IAtCl2 (P-1) was studied in LDA, where its computed direct band gap equals 0.557 eV.
Within r²SCAN+D3(BJ)-ATM, C12H12N2Te2 (P-1) (at a pressure of 6 GPa) (remark: doubtful: the cell isn't fully relaxed) is found to have a computed direct band gap of 1.304 eV.
Within mBJ, Cu2NbVO6 (R3) (uniaxial [0001] strain of -4.5%) is found to have a computed direct band gap of 0.634 eV.
Within LDA, Mg3Hg2Se5 (I-4m2) is found to have a computed direct band gap of 0.647 eV.
C14H4S12 (P-1) (at a pressure of 4 GPa) was studied in PBEsol+D3(BJ), where its computed direct band gap equals 0.703 eV.
Ruddlesden–Popper Sr4Ti3O10 was studied in HSE, where its computed direct band gap equals 3.668 eV.
Within SCAN, Ga3Al3As4Sb2 (P3m1) (remark: doubtful: the gap is so narrow that the bands may be crossed or inverted) is found to have a computed direct band gap of 0.042 eV.
Within HSE, Cs2I3BrF2 (I4mm) is found to have a computed direct band gap of 2.526 eV.
corundum-type Mg4Ta2O9 (at a pressure of 3 GPa) was studied in r²SCAN, where its computed direct band gap equals 4.800 eV.
Within HSE, Mg5S4Te (I-4) is found to have a computed direct band gap of 3.889 eV and an optical transition energy (median) of 7.351 eV.
Hg2Cd6S7Se (P3m1) (+1% (11-20) biaxial strain) was studied in r²SCAN, where its computed direct band gap equals 0.635 eV.
Within rev-vdW-DF2, HgCl2 (P-3m1) (remark: doubtful: two programs disagree under rev-vdW-DF2) is found to have a computed direct band gap of 1.994 eV. As measured, HgCl2 (Pnma) has a band gap of 4.4 eV.
spinel Mg2GeO4 (at a pressure of 5 GPa) was studied in WC, where its computed direct band gap equals 3.590 eV. Experiment gives Mg2GeO4 (spinel, Fd-3m) an optical gap of 5.1 eV (film, spectroscopic ellipsometry).
Within HISS+SOC, BePb4S3Se2 (I4/mmm) is found to have a computed direct band gap of 1.430 eV.
AgGaS2 (R-3m) was studied in GW (G₀W₀@r²SCAN), where its computed direct band gap equals 2.457 eV. Experimentally, AgGaS2 (I-42d) has a band gap of 2.6 eV.
Within WC, Ba3Te2O9 (R-3m) is found to have a computed direct band gap of 0.236 eV.